Calculated properties

compound	symmetry	system	method	remark	result
In2CoNiSb2 (indium cobalt nickel antimonide)	R3m	(11-20) surface plane, 4.3 Å slab	HSE06 hybrid DFT	doubtful: it includes the strain energy of another functional's geometry	surface energy 0.8 J/m2
Ga7P2As5	I-4m2	antimony replacing arsenic (Sb_As) (site 3 of 3), 1/10 substitution	r2SCAN meta-GGA	-	substitution energy 0.8 eV
MnIr8 intermetallic	I4/mmm	-	PBEsol+DMFT	-	largest lasting moment of a d shell in the paramagnet 1.174 μB; largest instantaneous moment of a d shell 2.400 μB
VAgAl2 intermetallic	P4/mmm	neutral aluminum-on-silver antisite (Al_Ag), 32-atom simulation cell, with respect to the elemental phases	DFT (PBEsol)	-	defect formation energy 0.8 eV
Sr2Ca2SiGe3N4	Pm	-	r2SCAN meta-GGA	-	computed band gap 0.0 eV
Mg5Zn4	I4/mmm	Cd substituting for Zn, 1 in 12	r2SCAN+D3(BJ)	-	density of states within about 0.4 eV of the Fermi level 0.312 states/eV per atom
Y5Ir2O12	C2/m	-	DFT (PBEsol)	-	mean distance from Ir to its 6 nearest neighbours 1.966 Å
CdZn7S6Te2	P3m1	neutral sulfur vacancy (V_S) (site 3 of 6), 48-atom simulation cell, with respect to the elemental phases	DFT-LDA	doubtful: it includes the strain energy of another functional's geometry	defect formation energy 4.0 eV
BaPdCuSi (barium palladium copper silicide)	R3m	-	DFT (PBEsol)	-	energy of formation -0.5 eV/atom
GaAlO2	R-3m	Pb substituting for Al, 25% Pb	SOGGA	-	computed gap between filled and empty levels 0.000 eV
RhPt2 intermetallic	I41/amd	(001) surface plane, 5.8 Å slab	DFT-LDA	-	work function 5.8 eV
tetragonal Ru2Ge3	-	tungsten replacing ruthenium (W_Ru) (site 1 of 3), 1/16 substitution	r2SCAN meta-GGA	-	lattice constant a 5.760 Å; lattice constant c 9.286 Å; mean distance from the doped site to its 6 nearest neighbours 2.542 Å; change in volume per atom 0.917 %
YZnNiGe2 (yttrium zinc nickel germanide)	I-4m2	zirconium replacing yttrium (Zr_Y), 1/5 substitution	r2SCAN meta-GGA	-	lattice constant a 3.983 Å; lattice constant c 10.39 Å; mean distance from the doped site to its 16 nearest neighbours 3.161 Å; change in volume per atom -1.620 %
AgPS	Pnma	(100) surface plane, 5.9 Å slab	HSE06 hybrid DFT	-	surface energy 0.2 J/m2
Rh2B (rhodium boride)	-	(001)-oriented slab, about 8 Å thick, with gold in place of the outermost rhodium	vdW-DF3-opt2	-	work function 5.4 eV
Na3LiWO5 (sodium lithium tungsten oxide)	P-1	(100) surface plane, 10.4 Å slab	r2SCAN+D3(BJ)	-	computed band gap 2.9 eV
CdZn2S2Se	R3m	(11-20) surface plane, 9.8 Å slab	r2SCAN+D4	-	computed smallest direct gap 2.241 eV
FeCo2Pt intermetallic	P4mm	-	HSE06 hybrid DFT	-	net moment 1.9 μB/atom
Mg2Zn5O7 (magnesium zinc oxide)	Immm	-	r2SCAN+rVV10	doubtful: it includes the strain energy of another functional's geometry	energy of formation -2.0 eV/atom
In8Te2Se3S3	Pm	neutral selenium-on-sulfur antisite (Se_S) (site 2 of 3), 32-atom supercell	HSE06+D3(BJ)	-	computed widest gap near the Fermi level 1.277 eV; computed gap between filled and empty levels 1.277 eV
Co8Ni intermetallic	I4/mmm	neutral nickel-on-cobalt antisite (Ni_Co) (next to 11 Co and 1 Ni), Co-rich case, periodic cell with 27 atoms	SevenNet-0 (machine-learned potential)	-	defect formation energy 0.0 eV
Co4NiCu2	R-3m	-	r2SCAN meta-GGA	-	net moment 1.1 μB/atom
FeCo4Pt	P6/mmm	(10-10) surface, 6.9 Å film	HSE06 hybrid DFT	-	computed band gap 0.0 eV
Nb4VIr5 intermetallic	P4/mmm	(110) surface plane, 4.0 Å slab	rev-vdW-DF2	doubtful: it includes the strain energy of another functional's geometry	surface energy 3.0 J/m2
TeO3	R-3c	Li substituting for Te, 1 in 8	SCAN	-	net spin moment of the cell 5 μB; largest spin moment on one atom 0.628 μB
Ce3YAg8In4 intermetallic	Pm-3m	-	PET-OMat-S (machine-learned potential)	-	shear modulus (Hill average) 24.04 GPa; Young's modulus (Hill average) 64.16 GPa; highest zone-centre vibration of the computed cell 152.2 cm⁻¹; energy of mixing from CeAg2In and YAg2In in the Fm-3m structure 0.761 meV/atom; Poisson's ratio (Hill average) 0.334; longitudinal speed of sound in a polycrystal 3.371 km/s
UCoAl intermetallic	P-62m	(10-10) surface plane, 11.2 Å slab	DFT (PBEsol)	-	mean distance to the nearest neighbour 2.510 Å; distance between the film's outermost nuclei 9.882 Å; shortest distance between two atoms 2.409 Å
Mg4RhPd2Ag intermetallic	R-3m	neutral rhodium vacancy (V_Rh), 32-atom simulation cell, with respect to the elemental phases	SevenNet-0 (machine-learned potential)	-	defect formation energy 1.0 eV
Pt3AuZn2 intermetallic	P4/mmm	-	r2SCAN+rVV10	-	density of states within about 0.4 eV of the Fermi level 0.312 states/eV per atom
Ca3NTe	Pm-3m	neutral tellurium vacancy (V_Te), 40-atom simulation cell, with respect to the elemental phases	r2SCAN-L	doubtful: it includes the strain energy of another functional's geometry	defect formation energy 3.7 eV
Ag3Ga2AlSe6	I-4	-	DFT (PBEsol)	-	shear modulus (Hill average) 18.31 GPa; Young's modulus (Hill average) 49.94 GPa; elastic constant C11 79.60 GPa; elastic constant C12 54.12 GPa
Ba4SiGe	R-3m	-	r2SCAN+D3(BJ)-ATM	-	volume 42 Å³/atom